{"compound": "cesium cerium uranium sulfide Cs₂Ce₂US₆", "space_group": "C2/m", "method": "r2SCAN+rVV10", "computed Eg (direct) [eV]": 0.27, "computed SOC-corrected band gap [eV]": 0.26}
{"compound": "Ca₄Mg₃ intermetallic", "space_group": "P6/mmm", "method": "r²SCAN", "electric field gradient Vzz at Mg [×10²¹ V/m²]": 0.62, "ηQ(Mg)": 0.96, "abs(CQ) for Mg [MHz]": 2.98, "Mg NQR frequency ν_NQR (highest line) [MHz]": 0.793}
{"compound": "Pd₅Ag₂Sn intermetallic", "space_group": "I4/mmm", "method": "r²SCAN", "per-atom electron population of the occupied Pd(4d) states": 9.4, "mean energy of the filled palladium 4d states measured from the Fermi level [eV]": -2.48, "per-atom electron population of the occupied Ag(4d) states": 9.8, "mean energy of the filled silver 4d states measured from the Fermi level [eV]": -4.28, "per-atom electron population of the occupied Sn(5s) states": 1.4, "mean energy of the filled tin 5s states measured from the Fermi level [eV]": -7.83}
{"compound": "barium rhodium iodide Ba₅RhI₅", "space_group": "C2/m", "method": "r2SCAN+rVV10", "per-atom electron population of the occupied Ba(5p) states": 6.0, "mean energy of the filled barium 5p states measured from the Fermi level [eV]": -15.01, "per-atom electron population of the occupied Rh(4d) states": 9.0, "mean energy of the filled rhodium 4d states measured from the Fermi level [eV]": -2.33, "per-atom electron population of the occupied I(5p) states": 5.7, "mean energy of the filled iodine 5p states measured from the Fermi level [eV]": -5.20}
{"compound": "Ra₂GeF₈", "space_group": "C2/m", "method": "r²SCAN", "E(VB) − E(VB−1) [eV]": 0.00}
{"compound": "Fe4NiPt", "space_group": "Pmmm", "method": "r²SCAN", "450 nm reflectance [%]": 57, "550 nm reflectance [%]": 58, "633 nm reflectance [%]": 58, "650 nm reflectance [%]": 58}
{"compound": "double perovskite Na₂LiAlH₆", "method": "r²SCAN", "computed Eg (direct) [eV]": 3.50}
{"compound": "LaYPd₄Sn₂ intermetallic", "space_group": "P6̄m2", "method": "r²SCAN", "G [GPa]": 39.2, "Young's modulus (Y) [GPa]": 104, "Poisson's ratio ν": 0.33, "density [g/cc]": 8.77, "bulk modulus [GPa]": 101, "universal anisotropic index": 0.11}